First-principles data

hydroxylated α-cristobalite SiO2(101) (single silanols, 4.9 OH/nm²), band of the Si-O stretch of OH bonded to Si (3 modes per cell) at the reacting site after the step O-HfCl3* + MeNH2 → O-HfCl2(NHMe)* + HCl (earlier: HfCl4 binds at O-H and loses Cl as HCl), lateral cell size 1.6 nm² by DFT (PBEsol) (remark: not checked against measurements; another conformer than in r2SCAN+rVV10; the product may have lower forms; rough, from few k-points) -> in-plane IR intensity per cell (x + y) 280 km/mol
bare Ir(111) surface, band of the bend of CH bonded to two C and Ru (mixed with the C-C stretch of CH bonded to two C and Ru; the 4th highest in wavenumber of 6 such; 2 modes per cell) at the reacting site after the step RuCp2 → Ru(C5H5)* + C5H5*, lateral cell size 1.0 nm² by r2SCAN+rVV10 (remark: not checked against measurements; the product may have lower forms) -> infrared intensity per cell for polarization perpendicular to the surface 0.0 km/mol
a-Al2O3 (7.2 OH/nm²), band of the bend of OH bonded to two Al (the 3rd highest in wavenumber of 3 such; one mode per cell) at the reacting site before the step O-H* + HfCl4 → O-HfCl3* + HCl, lateral cell size 1.1 nm² by DFT (PBEsol) (remark: not checked against measurements; one small patch, and a learned potential made the glass; other bonds also changed, which the equation doesn't show; less sure, as it couples to atoms that were held) -> infrared intensity per cell for polarization perpendicular to the surface 6.9 km/mol
a-InGaZnO4 (6.9 OH/nm²), band of the In-O stretch of OH bonded to In and Zn (mixed with the Al-O stretch of O bonded to Al, Ga and In; Ga-O stretch of O bonded to Al, Ga and In; 2 modes per cell) at the reacting site after the step O-H* + O-AlMe2* → (O)2AlMe* + CH4 (earlier: AlMe3 monomer binds at O-H and loses Me as CH4), lateral cell size 1.2 nm² by rev-vdW-DF2 (remark: not checked against measurements; one small patch, and a learned potential made the glass; the product may have lower forms) -> infrared intensity per cell for polarization perpendicular to the surface 35 km/mol